Calculated properties

Within rev-vdW-DF2, Ge incorporated on the Sb sublattice (Ge(Sb)) in BaRh2Sb (space group R-3m, #166) (1/8 substitution) is found to have a DOS near E_F (about ±0.4 eV) of 0.639 states/eV per atom.